crystal, case, theory, remark, result
amorphous In-Ga-Zn oxide (In:Ga:Zn = 3:1:1), "O atom (bonded to 4 In at 2.13 to 2.29 Å), defect-free, quenched sample 6", r2SCAN with semicore states, such values missed their lab check; a learned potential made the glass, quadrupole coupling C_Q of ¹⁷O -3.22 MHz
amorphous InGaZnO4 (cooled at 3 K/ps), "O atom (bonded to 4 In; 3.68 Å from the defect) at an O vacancy holding one H (charge -1; as H on metal; the missing O was bonded to 2 In and 2 Zn; nearest metals In at 1.7 Å, Zn at 1.9 Å, In at 2.1 Å, Zn at 2.4 Å and Ga at 3.4 Å)", LAK on r2SCAN geometries, "such values missed their lab check; a learned potential made the glass; it may ionize in a larger cell; metals trap two of the electrons, and in HSE06 such forms are almost never as stable as charge +1; the sign means little, as η is near 1", quadrupole coupling C_Q of ¹⁷O -1.54 MHz
a-InGaZnO (In:Ga:Zn = 5:1:3), "O atom (bonded to 4 In; 3.88 Å from the defect) at interstitial H (charge +1; as a hydroxyl; nearest metals In at 2.6 Å, In at 2.6 Å, In at 2.7 Å, In at 2.7 Å and In at 2.8 Å)", HSE06 on r2SCAN geometries, "such values missed their lab check; a learned potential made the glass; the sign means little, as η is near 1", quadrupole coupling C_Q of ¹⁷O -1.06 MHz
a-InGaZnO (In:Ga:Zn = 1:1:4), "O atom (bonded to 1 In, 1 Ga and 2 Zn; 2.89 Å from the defect) at an O vacancy (charge 0; the missing O was bonded to 1 In, 1 Ga and 2 Zn; nearest metals Ga at 1.6 Å, Zn at 1.7 Å, In at 2.1 Å, Zn at 2.6 Å and Ga at 3.3 Å)", r2SCAN, such values missed their lab check; a learned potential made the glass, quadrupole coupling C_Q of ¹⁷O -1.95 MHz; field-gradient asymmetry η 0.63
a-InGaZnO (In:Ga:Zn = 3:2:1), "O atom (bonded to 2 In and 1 Ga at 1.93 to 2.18 Å), no defects, quench #3", r2SCAN with semicore states, such values missed their lab check; a learned potential made the glass, quadrupole coupling C_Q of ¹⁷O -3.53 MHz
"indium gallium oxide (amorphous, 2 In per 1 Ga)", "O atom (bonded to 3 In and 1 Ga; 3.38 Å from the defect) at an O vacancy holding one H (charge +1; as H on metal; the missing O was bonded to 4 In; nearest metals In at 2.2 Å, In at 2.2 Å, In at 2.4 Å, In at 2.6 Å and In at 3.6 Å)", HSE06 on r2SCAN geometries, such values missed their lab check; a learned potential made the glass, quadrupole coupling C_Q of ¹⁷O -1.68 MHz
"indium gallium oxide (amorphous, 1 In per 5 Ga)", "O atom (bonded to 3 Ga; 2.98 Å from the defect) at an O vacancy holding one H (charge -1; as H on metal; the missing O was bonded to 3 Ga; nearest metals Ga at 1.9 Å, Ga at 2.1 Å, Ga at 2.2 Å, Ga at 3.2 Å and Ga at 3.3 Å)", LAK on r2SCAN geometries, "such values missed their lab check; a learned potential made the glass; metals trap two of the electrons, and in HSE06 such forms are almost never as stable as charge +1", quadrupole coupling C_Q of ¹⁷O 4.03 MHz
"gallium zinc oxide (amorphous, 1 Ga per 1 Zn)", "O atom (bonded to 1 Ga and 2 Zn; 3.95 Å from the defect) at an O vacancy (charge 0; the missing O was bonded to 3 Ga; nearest metals Ga at 1.6 Å, Ga at 1.7 Å, Ga at 2.4 Å, Zn at 3.0 Å and Zn at 3.4 Å)", LAK on r2SCAN geometries, such values missed their lab check; a learned potential made the glass, quadrupole coupling C_Q of ¹⁷O 4.39 MHz
Ga2O3 in the amorphous state, "O atom (bonded to 3 Ga; 3.00 Å from the defect) at an O vacancy (charge +2; the missing O was bonded to 4 Ga; nearest metals Ga at 2.1 Å, Ga at 2.1 Å, Ga at 2.3 Å, Ga at 2.4 Å and Ga at 3.1 Å)", HSE06 on r2SCAN geometries, such values missed their lab check; a learned potential made the glass, quadrupole coupling C_Q of ¹⁷O 6.04 MHz
amorphous In-Ga-Zn oxide (In:Ga:Zn = 2:3:1), "O atom (bonded to 2 Ga and 1 Zn; 3.13 Å from the defect) at interstitial H (charge -1; as a hydroxyl; nearest metals Zn at 2.3 Å, Ga at 2.5 Å, In at 2.7 Å, In at 3.0 Å and Ga at 3.1 Å)", HSE06 on r2SCAN geometries, "such values missed their lab check; a learned potential made the glass; it may ionize in a larger cell; metals trap two of the electrons, and in HSE06 such forms are almost never as stable as charge +1; includes a lasting rearrangement of the glass", quadrupole coupling C_Q of ¹⁷O 5.76 MHz
amorphous Ga-Zn oxide (Ga:Zn = 1:2), "O atom (bonded to 1 Ga and 2 Zn; 2.79 Å from the defect) at an O vacancy (charge +2; the missing O was bonded to 1 Ga and 3 Zn; nearest metals Zn at 2.1 Å, Ga at 2.3 Å, Zn at 2.5 Å, Zn at 2.7 Å and Zn at 2.9 Å)", r2SCAN, such values missed their lab check; a learned potential made the glass; includes a lasting rearrangement of the glass, quadrupole coupling C_Q of ¹⁷O 5.02 MHz; field-gradient asymmetry η 0.74
amorphous Ga-Zn oxide (Ga:Zn = 2:1), "O atom (bonded to 1 Ga and 2 Zn at 1.80 to 1.92 Å), defect-free, quenched sample 6", LAK on r2SCAN geometries, such values missed their lab check; a learned potential made the glass, quadrupole coupling C_Q of ¹⁷O 5.25 MHz
a-InGaZnO (In:Ga:Zn = 1:4:1), "O atom (bonded to 2 Ga and 1 Zn at 1.81 to 2.03 Å), no defects, quench #3", r2SCAN with semicore states, such values missed their lab check; a learned potential made the glass, quadrupole coupling C_Q of ¹⁷O 5.37 MHz
"indium gallium oxide (amorphous, 1 In per 1 Ga)", "O atom (of a hydroxyl; neighbours Ga at 1.92 Å (which has 4 O), In at 2.14 Å (5 O); H at 1.007 Å; 1.01 Å from the defect) at interstitial H (charge -1; as a hydroxyl; nearest metals Ga at 2.3 Å, Ga at 2.5 Å, In at 2.5 Å, In at 3.2 Å and In at 3.2 Å)", HSE06 on r2SCAN geometries, "such values missed their lab check; a learned potential made the glass; metals trap two of the electrons, and in HSE06 such forms are almost never as stable as charge +1; includes a lasting rearrangement of the glass", quadrupole coupling C_Q of ¹⁷O 5.58 MHz; field-gradient asymmetry η 0.69
amorphous In-Ga oxide (In:Ga = 1:2), "O atom (bonded to 2 In and 2 Ga at 1.84 to 2.38 Å), defect-free, quenched sample 8", LAK on r2SCAN geometries, such values missed their lab check; a learned potential made the glass, quadrupole coupling C_Q of ¹⁷O 3.46 MHz
amorphous In-Zn oxide (In:Zn = 5:1), "O atom (bonded to 4 In; 3.95 Å from the defect) at an O vacancy holding one H (charge +1; as H on metal; the missing O was bonded to 3 In; nearest metals In at 1.9 Å, In at 2.0 Å, In at 2.1 Å, In at 3.6 Å and In at 3.7 Å)", HSE06 on r2SCAN geometries, "such values missed their lab check; a learned potential made the glass; the sign means little, as η is near 1", quadrupole coupling C_Q of ¹⁷O -2.14 MHz
amorphous Ga-Zn oxide (Ga:Zn = 5:1), "O atom (bonded to 3 Ga; 3.24 Å from the defect) at an O vacancy (charge 0; the missing O was bonded to 3 Ga; nearest metals Ga at 1.5 Å, Ga at 1.6 Å, Ga at 2.1 Å, Ga at 3.6 Å and Ga at 3.7 Å)", r2SCAN, such values missed their lab check; a learned potential made the glass, quadrupole coupling C_Q of ¹⁷O 5.51 MHz; field-gradient asymmetry η 0.36
amorphous In-Ga-Zn oxide (In:Ga:Zn = 10:1:1), "O atom (bonded to 3 In; 2.97 Å from the defect) at two interstitial H from a split H2 (charge 0; as one H on metal and a hydroxyl; the metals nearest to either H are In at 1.9 Å, In at 2.0 Å, In at 2.5 Å, In at 2.6 Å and In at 2.7 Å)", r2SCAN, such values missed their lab check; a learned potential made the glass, quadrupole coupling C_Q of ¹⁷O 5.60 MHz; field-gradient asymmetry η 0.14
a-InGaZnO (In:Ga:Zn = 1:3:6), "O atom (bonded to 1 In and 2 Ga at 1.83 to 2.25 Å), no defects, quench #5", LAK on r2SCAN geometries, such values missed their lab check; a learned potential made the glass, quadrupole coupling C_Q of ¹⁷O 4.45 MHz
amorphous In-Zn oxide (In:Zn = 2:1), "O atom (bonded to 2 In and 2 Zn; 3.95 Å from the defect) at an O vacancy (charge 0; the missing O was bonded to 3 In and 1 Zn; nearest metals In at 1.2 Å, In at 2.2 Å, In at 2.4 Å, Zn at 2.6 Å and In at 3.6 Å)", LAK on r2SCAN geometries, such values missed their lab check; a learned potential made the glass; it may ionize in a larger cell, quadrupole coupling C_Q of ¹⁷O 3.23 MHz
amorphous Ga-Zn oxide (Ga:Zn = 1:5), "O atom (bonded to 3 Ga; 3.98 Å from the defect) at interstitial H (charge +1; as a hydroxyl; nearest metals Zn at 2.4 Å, Ga at 2.5 Å, Zn at 2.6 Å, Ga at 2.6 Å and Zn at 2.8 Å)", HSE06 on r2SCAN geometries, such values missed their lab check; a learned potential made the glass, quadrupole coupling C_Q of ¹⁷O 4.46 MHz
amorphous In-Zn oxide (In:Zn = 1:5), "O atom (bonded to 1 In and 3 Zn; 3.87 Å from the defect) at interstitial H (charge -1; as H on metal; nearest metals Zn at 1.6 Å, Zn at 1.8 Å, Zn at 2.2 Å, Zn at 3.3 Å and Zn at 3.3 Å)", LAK on r2SCAN geometries, such values missed their lab check; a learned potential made the glass; usually not the lowest form at this charge; includes a lasting rearrangement of the glass, quadrupole coupling C_Q of ¹⁷O -1.80 MHz
a-InGaZnO (In:Ga:Zn = 1:2:1), "O atom (bonded to 1 In, 1 Ga and 2 Zn; 2.59 Å from the defect) at interstitial H (charge -1; as H on metal; nearest metals Ga at 1.6 Å, Zn at 2.6 Å, Ga at 2.8 Å, Zn at 2.9 Å and In at 3.0 Å)", LAK on r2SCAN geometries, "such values missed their lab check; a learned potential made the glass; usually not the lowest form at this charge; includes a lasting rearrangement of the glass; the sign means little, as η is near 1", quadrupole coupling C_Q of ¹⁷O 2.50 MHz
"indium zinc oxide (amorphous, 1 In per 2 Zn)", "O atom (bonded to 2 In and 2 Zn; 3.81 Å from the defect) at interstitial H (charge +1; as a hydroxyl; nearest metals Zn at 2.4 Å, Zn at 2.5 Å, Zn at 2.5 Å, In at 2.6 Å and Zn at 2.6 Å)", HSE06 on r2SCAN geometries, such values missed their lab check; a learned potential made the glass, quadrupole coupling C_Q of ¹⁷O 1.85 MHz
"indium gallium oxide (amorphous, 3 In per 1 Ga)", "O atom (bonded to 2 In and 2 Ga at 1.93 to 2.24 Å), no defects, quench #7", r2SCAN with semicore states, such values missed their lab check; a learned potential made the glass, quadrupole coupling C_Q of ¹⁷O 1.96 MHz
a-InGaZnO (In:Ga:Zn = 2:1:3), "O atom (bonded to 1 Ga and 3 Zn; 3.50 Å from the defect) at interstitial H (charge -1; as a hydroxyl; nearest metals Zn at 2.2 Å, In at 2.4 Å, In at 2.6 Å, Zn at 2.7 Å and Zn at 2.8 Å)", r2SCAN, "such values missed their lab check; a learned potential made the glass; it may ionize in a larger cell; metals trap two of the electrons, and in HSE06 such forms are almost never as stable as charge +1", quadrupole coupling C_Q of ¹⁷O 2.15 MHz; field-gradient asymmetry η 0.76